First-principles data

PBE predicts that the (110) surface of CaHF (F-43m) (5.8 Å film) has an electron affinity of 0.98 eV.